{"compound": "Al at the Σ3 (112)[1-10] symmetric tilt grain boundary (coherent twin) in bcc W", "system": "1.36 solute atoms per nm²", "method": "r²SCAN", "remark": "this method missed its lab check", "energy change on moving the solute from its most stable bulk W site to the most stable segregation site (negative if bound) [eV]": -0.19}